Calculated properties

| crystal | system | functional | remark | initial-state Ga 1s binding-energy shift (relative to its element's mean in the defect-free film) [eV] | initial-state Ga 1s binding-energy shift (relative to the same atom without the defect) [eV] |
|---|---|---|---|---|---|
| amorphous InGaZnO4 of low density (5.24 g/cm³) | Ga atom (bonded to 4 O; 3.34 Å from the defect) at an O vacancy holding one H (charge +1; as H on metal; the missing O was bonded to 2 Ga and 1 Zn; nearest metals Ga at 1.7 Å, Zn at 1.8 Å, Ga at 2.8 Å, Zn at 3.4 Å and Ga at 3.7 Å) | r2SCAN | not checked against measurements; a learned potential made the glass; the structure isn't a minimum in HSE06; includes a lasting rearrangement of the glass; without the cell's charged background, about 0.2 eV higher per unit of positive charge; with the core hole its sign may differ | 0.31 | 0.30 |